DFT results

With GLLB-SC, we obtain for ScGaN2 (P3m1) (ε_biax = +3% in the (11-20) plane, all other strains zero) an electron effective mass m* of 0.22 m_e.
Calculations on Y3PbVO8 (Cmcm) with DFT-r2SCAN yield a theoretical band gap on the k-point mesh, which may exceed the true gap (0 if below 0.1 eV) of 2.35 eV.